DFT results

At the GGA-PBE level, Y2CN in R-3m shows an elastic Debye temperature θ<sub>D</sub> of 487.4 K.